Computed values

We ran HSE06 on r2SCAN geometries on an O atom (bonded to 2 In and 2 Ga at 1.83 to 2.27 Å) in amorphous InGaO_x (In/Ga = 1/5) (non-defective cell, melt-quench realization 5) (remark: such values missed their lab check; a learned potential made the glass) and found that its ¹⁷O quadrupole coupling constant (C_Q) is -2.98 MHz.
When an O atom (bonded to 3 In and 1 Zn at 2.00 to 2.23 Å) in amorphous InZnO_x (In/Zn = 5/1) (non-defective cell, melt-quench realization 3) is calculated with HSE06 on r2SCAN geometries (remark: such values missed their lab check; a learned potential made the glass), the ¹⁷O quadrupole coupling constant (C_Q) is -3.14 MHz.
When an O atom (bonded to 1 Ga and 2 Zn; to 1 Ga and 3 Zn without the defect; 3.12 Å from the defect) at an O vacancy with one H 3.6 Å away (charge -1; as H on metal; the missing O was bonded to 2 In and 1 Ga; the metals nearest to the vacant site are Zn at 1.5 Å, In at 1.9 Å, Zn at 2.1 Å, Zn at 2.6 Å and Ga at 3.0 Å) in amorphous InGaZnO$_4$ generated with a cooling rate of 270 K/ps is calculated with LAK on r2SCAN geometries (remark: such values missed their lab check; a learned potential made the glass; metals trap two of the electrons, and in HSE06 such forms are almost never as stable as charge +1; includes a lasting rearrangement of the glass; the sign means little, as η is near 1), the ¹⁷O quadrupole coupling constant (C_Q) is -3.54 MHz.
We ran r²SCAN on an O atom (bonded to 2 Ga and 1 Zn at 1.85 to 2.02 Å) (the higher in coupling of 2 such) in amorphous In-Ga-Zn-O (In:Ga:Zn = 1:3:6) (non-defective cell, melt-quench realization 5) (remark: such values missed their lab check; a learned potential made the glass) and found that its ¹⁷O quadrupole coupling constant (C_Q) is 5.14 MHz and its η (EFG) is 0.51.
We ran r²SCAN on an O atom (bonded to 4 Zn; 2.41 Å from the defect) at an O vacancy (charge 0; the missing O was bonded to 1 Ga and 3 Zn; nearest metals Ga at 1.5 Å, Zn at 1.6 Å, Zn at 2.7 Å, Zn at 2.8 Å and Zn at 3.1 Å) in amorphous GaZnO_x (Ga/Zn = 1/5) (remark: such values missed their lab check; a learned potential made the glass) and found that its ¹⁷O quadrupole coupling constant (C_Q) is -3.19 MHz and its η (EFG) is 0.75.
When an O atom (bonded to 3 In; 3.10 Å from the defect) at an O vacancy with one H 2.8 Å away (charge -1; as H on metal; the missing O was bonded to 4 In; the metals nearest to the vacant site are In at 1.7 Å, In at 2.0 Å, In at 2.2 Å, In at 2.4 Å and Ga at 3.4 Å) in amorphous In-Ga-Zn oxide (In:Ga:Zn = 3:2:1) is calculated with LAK on r2SCAN geometries (remark: such values missed their lab check; a learned potential made the glass; it may ionize in a larger cell; metals trap two of the electrons, and in HSE06 such forms are almost never as stable as charge +1; the sign means little, as η is near 1), the ¹⁷O quadrupole coupling constant (C_Q) is -4.83 MHz.
We ran HSE06 on r2SCAN geometries on an O atom (bonded to 1 Ga and 3 Zn at 1.87 to 2.08 Å) in amorphous GaZnO_x (Ga/Zn = 1/2) (non-defective cell, melt-quench realization 5) (remark: such values missed their lab check; a learned potential made the glass) and found that its ¹⁷O quadrupole coupling constant (C_Q) is -3.77 MHz.
When an O atom (bonded to 2 In and 2 Zn; 3.33 Å from the defect) at an O vacancy (charge +2; the missing O was bonded to 4 Zn; nearest metals Zn at 2.2 Å, Zn at 2.5 Å, Zn at 2.6 Å, Ga at 3.3 Å and Ga at 3.6 Å) in amorphous In-Ga-Zn-O (In:Ga:Zn = 1:1:2) is calculated with r²SCAN (remark: such values missed their lab check; a learned potential made the glass), the ¹⁷O quadrupole coupling constant (C_Q) is -2.41 MHz and the η (EFG) is 0.19.
We ran r²SCAN on an O atom (bonded to 1 In and 3 Zn; 3.52 Å from the defect) at interstitial H (charge -1; as a hydroxyl; nearest metals Zn at 2.5 Å, Zn at 2.6 Å, Zn at 2.7 Å, Zn at 2.7 Å and Zn at 2.8 Å) in amorphous InZnO_x (In/Zn = 1/3) (remark: such values missed their lab check; a learned potential made the glass; it may ionize in a larger cell; metals trap two of the electrons, and in HSE06 such forms are almost never as stable as charge +1; includes a lasting rearrangement of the glass) and found that its ¹⁷O quadrupole coupling constant (C_Q) is -1.69 MHz and its η (EFG) is 0.80.
We ran r²SCAN on an O atom (bonded to 2 In and 1 Ga at 1.84 to 2.12 Å) in amorphous InGaO_x (In/Ga = 1/2) (non-defective cell, melt-quench realization 4) (remark: such values missed their lab check; a learned potential made the glass) and found that its ¹⁷O quadrupole coupling constant (C_Q) is 5.82 MHz and its η (EFG) is 0.38.
When an O atom (bonded to 3 Ga at 1.85 to 1.95 Å) in amorphous GaZnO_x (Ga/Zn = 2/1) (non-defective cell, melt-quench realization 7) is calculated with HSE06 on r2SCAN geometries (remark: such values missed their lab check; a learned potential made the glass), the ¹⁷O quadrupole coupling constant (C_Q) is 5.55 MHz.
When an O atom (bonded to 4 In; 3.81 Å from the defect) at interstitial H (charge +1; as a hydroxyl; nearest metals Zn at 2.4 Å, Zn at 2.6 Å, In at 2.7 Å, In at 2.9 Å and In at 2.9 Å) in amorphous InZnO_x (In/Zn = 2/1) is calculated with r²SCAN (remark: such values missed their lab check; a learned potential made the glass), the ¹⁷O quadrupole coupling constant (C_Q) is 2.80 MHz and the η (EFG) is 0.71.
When an O atom (bonded to 3 In; 3.39 Å from the defect) at an O vacancy holding one H (charge -1; as H on metal; the missing O was bonded to 1 In and 2 Ga; nearest metals In at 1.5 Å, Ga at 2.1 Å, Ga at 2.1 Å, In at 3.2 Å and Ga at 3.4 Å) in amorphous InGaO_x (In/Ga = 2/1) is calculated with LAK on r2SCAN geometries (remark: such values missed their lab check; a learned potential made the glass; the structure isn't a minimum in HSE06; it may ionize in a larger cell; metals trap two of the electrons, and in HSE06 such forms are almost never as stable as charge +1), the ¹⁷O quadrupole coupling constant (C_Q) is 5.06 MHz.
When an O atom (bonded to 2 Ga and 1 Zn; 3.60 Å from the defect) at interstitial H (charge -1; as a hydroxyl; nearest metals Zn at 2.5 Å, Ga at 2.5 Å, Zn at 2.6 Å, Ga at 2.8 Å and Ga at 3.0 Å) in amorphous GaZnO_x (Ga/Zn = 5/1) is calculated with r²SCAN (remark: such values missed their lab check; a learned potential made the glass; metals trap two of the electrons), the ¹⁷O quadrupole coupling constant (C_Q) is 6.15 MHz and the η (EFG) is 0.59.
We ran HSE06 on r2SCAN geometries on an O atom (bonded to 2 In and 1 Zn; 3.53 Å from the defect) at an O vacancy (charge +2; the missing O was bonded to 1 In and 3 Zn; nearest metals Zn at 2.1 Å, Zn at 2.3 Å, In at 2.6 Å, Zn at 2.9 Å and Zn at 2.9 Å) in amorphous InZnO_x (In/Zn = 1/2) (remark: such values missed their lab check; a learned potential made the glass) and found that its ¹⁷O quadrupole coupling constant (C_Q) is 5.17 MHz.
When an O atom (bonded to 1 In, 1 Ga and 1 Zn; 2.64 Å from the defect) at an O vacancy (charge 0; the missing O was bonded to 1 In, 1 Ga and 1 Zn; nearest metals Ga at 1.4 Å, Zn at 1.6 Å, In at 2.1 Å, Zn at 3.3 Å and Zn at 3.4 Å) in amorphous In-Ga-Zn-O (In:Ga:Zn = 5:1:3) is calculated with HSE06 on r2SCAN geometries (remark: such values missed their lab check; a learned potential made the glass), the ¹⁷O quadrupole coupling constant (C_Q) is 4.24 MHz.
We ran r²SCAN on an O atom (bonded to 2 In and 1 Ga at 1.81 to 2.15 Å) in amorphous In-Ga-Zn-O (In:Ga:Zn = 3:1:1) (non-defective cell, melt-quench realization 5) (remark: such values missed their lab check; a learned potential made the glass) and found that its ¹⁷O quadrupole coupling constant (C_Q) is 5.85 MHz and its η (EFG) is 0.38.
We ran LAK on r2SCAN geometries on an O atom (bonded to 3 Ga; 2.84 Å from the defect) at an O vacancy holding one H (charge -1; as H on metal; the missing O was bonded to 1 Ga and 3 Zn; nearest metals Ga at 1.8 Å, Zn at 2.6 Å, Zn at 2.6 Å, Zn at 2.7 Å and Ga at 2.8 Å) in amorphous GaZnO_x (Ga/Zn = 1/1) (remark: such values missed their lab check; a learned potential made the glass; metals trap two of the electrons; includes a lasting rearrangement of the glass) and found that its ¹⁷O quadrupole coupling constant (C_Q) is 5.68 MHz.
When an O atom (bonded to 1 In and 2 Ga at 1.85 to 2.19 Å) in amorphous In-Ga oxide (In:Ga = 1:1) (defect-free, quenched sample 5) is calculated with HSE06 on r2SCAN geometries (remark: such values missed their lab check; a learned potential made the glass), the ¹⁷O quadrupole coupling constant (C_Q) is 5.65 MHz.
When an O atom (bonded to 2 In and 1 Ga; 1.58 Å from the defect) at interstitial H (charge -1; as a hydroxyl; nearest metals Ga at 2.5 Å, Ga at 2.5 Å, In at 2.6 Å, In at 2.7 Å and In at 2.8 Å) in amorphous In-Ga-Zn-O (In:Ga:Zn = 4:1:1) is calculated with HSE06 on r2SCAN geometries (remark: such values missed their lab check; a learned potential made the glass; the structure isn't a minimum in HSE06; metals trap two of the electrons, and in HSE06 such forms are almost never as stable as charge +1), the ¹⁷O quadrupole coupling constant (C_Q) is -4.24 MHz.
We ran LAK on r2SCAN geometries on an O atom (bonded to 3 In; 2.91 Å from the defect) at an O vacancy holding one H (charge -1; as H on metal; the missing O was bonded to 3 In and 1 Ga; nearest metals In at 2.2 Å, In at 2.6 Å, Ga at 2.7 Å, In at 2.8 Å and In at 3.3 Å) in amorphous In-Ga-Zn-O (In:Ga:Zn = 5:1:6) (remark: such values missed their lab check; a learned potential made the glass; it may ionize in a larger cell; metals trap two of the electrons, and in HSE06 such forms are almost never as stable as charge +1) and found that its ¹⁷O quadrupole coupling constant (C_Q) is 5.04 MHz.
We ran r²SCAN on an O atom (bonded to 2 In and 1 Zn; 3.06 Å from the defect) at an O vacancy holding one H (charge +1; as H on metal; the missing O was bonded to 3 In; nearest metals In at 2.0 Å, In at 2.1 Å, In at 2.4 Å, Ga at 3.1 Å and Zn at 3.3 Å) in amorphous In-Ga-Zn-O (In:Ga:Zn = 2:3:1) (remark: such values missed their lab check; a learned potential made the glass) and found that its ¹⁷O quadrupole coupling constant (C_Q) is 5.68 MHz and its η (EFG) is 0.52.
We ran r²SCAN on an O atom (bonded to 4 In; 2.76 Å from the defect) at an O vacancy holding one H (charge +1; as H on metal; the missing O was bonded to 4 In; nearest metals In at 2.0 Å, In at 2.4 Å, In at 2.5 Å, In at 2.6 Å and In at 3.4 Å) in amorphous In2O3 (remark: such values missed their lab check; a learned potential made the glass) and found that its ¹⁷O quadrupole coupling constant (C_Q) is 3.90 MHz and its η (EFG) is 0.20.
When an O atom (bonded to 3 In and 1 Ga at 1.95 to 2.35 Å) in amorphous InGaO_x (In/Ga = 3/1) (non-defective cell, melt-quench realization 8) is calculated with r²SCAN (remark: such values missed their lab check; a learned potential made the glass), the ¹⁷O quadrupole coupling constant (C_Q) is -1.57 MHz and the η (EFG) is 0.40.
When an O atom (bonded to 3 Ga; 3.36 Å from the defect) at interstitial H (charge -1; as a hydroxyl; nearest metals Ga at 2.4 Å, Ga at 2.6 Å, Ga at 3.0 Å, Ga at 3.4 Å and Ga at 3.4 Å) in amorphous form of Ga$_2$O$_3$ is calculated with r²SCAN (remark: such values missed their lab check; a learned potential made the glass; metals trap two of the electrons; includes a lasting rearrangement of the glass), the ¹⁷O quadrupole coupling constant (C_Q) is 5.00 MHz and the η (EFG) is 0.26.
When an O atom (bonded to 1 In and 2 Ga; 2.86 Å from the defect) at interstitial H (charge -1; as H on metal; nearest metals Ga at 1.6 Å, Zn at 2.6 Å, Ga at 2.8 Å, Zn at 2.9 Å and In at 3.0 Å) in amorphous In-Ga-Zn-O (In:Ga:Zn = 1:2:1) is calculated with LAK on r2SCAN geometries (remark: such values missed their lab check; a learned potential made the glass; usually not the lowest form at this charge; includes a lasting rearrangement of the glass), the ¹⁷O quadrupole coupling constant (C_Q) is 5.17 MHz.